Computed values

When Ge(110) contacted by Hf2Si is calculated with r2SCAN, the interface energy is 0.627 J/m^2.